Calculated properties

OFR2 gives ZnCaBa (P4/mmm) an electronic DOS in a window of about ±0.2 eV centered on the Fermi energy of 0.881 states/eV per atom.
OFR2 predicts that CuAgCoTi (P4mm) (P = 8 GPa) has an electronic DOS in a window of about ±0.2 eV centered on the Fermi energy of 0.894 states/eV per atom and a Fermi velocity averaged over the Fermi surface of 2.109 10⁵ m/s.
optB88-vdW gives WNbSSe₃ (P3m1) (P = 2 GPa) an electronic DOS in a window of about ±0.2 eV centered on the Fermi energy of 0.477 states/eV per atom.
vdW-DF-cx gives CuRh₅ (P4/mmm) an electronic DOS in a window of about ±0.2 eV centered on the Fermi energy of 1.327 states/eV per atom.
DFT (LDA) gives AlCr₃ (Fm3̄m) (remark: doubtful) an electronic DOS in a window of about ±0.2 eV centered on the Fermi energy of 0.627 states/eV per atom, a Fermi velocity averaged over the Fermi surface of 1.754 10⁵ m/s, a near-EF spin polarization of -16.22 % and a highest spin moment of any atom of 1.833 μ_B.
rSCAN predicts that InRhIrTa (I4̄m2) (lattice parameters set to ZrIrRhIn values) has an electronic DOS in a window of about ±0.2 eV centered on the Fermi energy of 0.754 states/eV per atom and a Fermi velocity averaged over the Fermi surface of 2.432 10⁵ m/s.
DFT (LDA) gives Rh₂BaSi (R3̄m) an electronic DOS in a window of about ±0.2 eV centered on the Fermi energy of 0.467 states/eV per atom and a Fermi velocity averaged over the Fermi surface of 4.488 10⁵ m/s.
LDA (VWN) gives Pt₄Nb (I4/m) an electronic DOS in a window of about ±0.2 eV centered on the Fermi energy of 1.047 states/eV per atom.
DFT-HSE06 gives AlAg₂Na₂ (Immm) an electronic DOS in a window of about ±0.2 eV centered on the Fermi energy of 0.345 states/eV per atom, a modulus of rigidity (Hill average) of 10.90 GPa, a Hill-averaged Young's modulus of 29.00 GPa, a ν_VRH of 0.331, a polycrystalline P-wave velocity of 3.273 km s⁻¹ and an aggregate shear-wave velocity VS of 1.645 km s⁻¹.
AM05+SOC predicts that Rh₂YB₂C (I4/mmm) has an electronic DOS in a window of about ±0.2 eV centered on the Fermi energy of 0.349 states/eV per atom.
optB88-vdW predicts that Sn₂GaAlBa (I4̄m2) (lattice parameters set to BaMgGaSn₂ values) has an electronic DOS in a window of about ±0.2 eV centered on the Fermi energy of 0.373 states/eV per atom.
DFT-r2SCAN gives CoRhBaP₂ (I4̄m2) an electronic DOS in a window of about ±0.2 eV centered on the Fermi energy of 0.808 states/eV per atom.
r²SCAN+SOC gives Hf₃MgC (Pm3̄m) (lattice parameters set to MgTi₃C values) an electronic DOS in a window of about ±0.2 eV centered on the Fermi energy of 0.355 states/eV per atom.
LDA (VWN) predicts that Al₄AgMg (C2/m) (biaxial ε∥ = +2.4%, (001) plane) has an electronic DOS in a window of about ±0.2 eV centered on the Fermi energy of 0.370 states/eV per atom.
DFT-PBEsol gives Pd4InGaAl4 (C2/m) (at 9 GPa) an electronic DOS in a window of about ±0.2 eV centered on the Fermi energy of 0.243 states/eV per atom.
DFT-HSE06 gives WTa₂N₃ (Cm) an electronic DOS in a window of about ±0.2 eV centered on the Fermi energy of 0.287 states/eV per atom.
HISS gives CrMoV₂ (Fm3̄m) (uniaxial strain ∥ [110]: -0.75%) an electronic DOS in a window of about ±0.2 eV centered on the Fermi energy of 0.660 states/eV per atom, a Fermi velocity averaged over the Fermi surface of 6.284 10⁵ m/s, an E(ε) − E(0) of 14.13 meV/atom and a uniaxial stress (tension positive) of 6.027 GPa.
DFT (LDA) gives ordered Ge₀.₁Sn₀.₉ (R3m) (biaxial ε∥ = +1.5%, (0001) plane) an electronic DOS in a window of about ±0.2 eV centered on the Fermi energy of 0.056 states/eV per atom, an E(ε) − E(0) of 4.608 meV/atom and a mean biaxial stress (tension positive) of 1.475 GPa.
rev-vdW-DF2 gives GaNbY (P4/nmm) (lattice parameters set to YNbSi values) an electronic DOS in a window of about ±0.2 eV centered on the Fermi energy of 0.813 states/eV per atom.
DFT-PBEsol predicts that CoRuZrSc (P4mm) (biaxial ε∥ = -2.4%, (100) plane) has an electronic DOS in a window of about ±0.2 eV centered on the Fermi energy of 0.441 states/eV per atom, a Fermi velocity averaged over the Fermi surface of 3.562 10⁵ m/s, an E(ε) − E(0) of 19.59 meV/atom and a mean biaxial stress (tension positive) of -8.146 GPa.
DFT-HSE06 predicts that AlRu₃W₂ (P4/mmm) has an electronic DOS in a window of about ±0.2 eV centered on the Fermi energy of 0.633 states/eV per atom, a modulus of rigidity (Hill average) of 124.6 GPa, a Hill-averaged Young's modulus of 327.7 GPa, an elastic tensor component C11 of 436.8 GPa, an elastic tensor component C12 of 215.9 GPa and an elastic tensor component C13 of 237.2 GPa.
AM05 gives Cu₂CaAs₂ (P3̄m1) an electronic DOS in a window of about ±0.2 eV centered on the Fermi energy of 0.592 states/eV per atom.
DFT-HSE06 gives Ga₂TiMg (P4/mmm) (uniaxial strain ∥ [001]: +0.8%) an electronic DOS in a window of about ±0.2 eV centered on the Fermi energy of 0.278 states/eV per atom, a Fermi velocity averaged over the Fermi surface of 6.926 10⁵ m/s, an E(ε) − E(0) of 0.476 meV/atom and a uniaxial stress (tension positive) of 1.136 GPa.
DFT-r2SCAN predicts that Zn2Sb (P63/mmc) has an electronic DOS in a window of about ±0.2 eV centered on the Fermi energy of 0.337 states/eV per atom, an orientationally averaged unscreened plasma frequency of 7.911 eV, a Drude plasma frequency for light polarized in the basal plane of 7.103 eV, a Drude plasma energy ħω_p along the c axis of 9.318 eV, a ρ0λ averaged over transport directions of 9.571 10⁻¹⁶ Ω m² and an in-plane ρλ product of 11.81 10⁻¹⁶ Ω m².